Calculated properties

Q: What does r2SCAN+rVV10 give for a surface Zn atom (bonded to 4 O, and to Cl of the adsorbate; 1.1 Å below the adsorbate-free surface's top heavy atom) beside intact adsorbed HfCl4 on hydroxylated wurtzite ZnO(0001) (5.6 bridging OH/nm²) (at a coverage of 0.92/nm²) (remark: the slab has an unscreened polarization field; a bond of the surface opens)?
A: The smallest bond length d(Zn–O) is 1.96 Å, the largest bonded Zn–O distance is 2.20 Å and the Zn–Cl bond length to the adsorbate is 2.63 Å.